Calculated properties

formula, space group, system, method, quadrupole coupling eQVzz/h of ²⁷Al [MHz], net spin on the atom (in its Voronoi cell) [electrons]
wurtzite AlN, -, "B-Si pair (B(Al)–Si(Al)), charge 0, spin 1/2, about C1 symmetry, nucleus: Al with 4 N at 1.88 to 1.95 Å, 3.21 Å from the atom with the most spin", PBEsol on HSE06 geometries, -4.12, 0.024
α-Al₂O₃, R3̄c, "Hf-H pair (Hf(Al)–Hᵢ), charge -1, spin 1/2, about C1 symmetry, nucleus: Al with 6 O at 1.83 to 1.98 Å, 3.66 Å from the atom with the most spin", r2SCAN on HSE06 geometries, -3.07, 0.004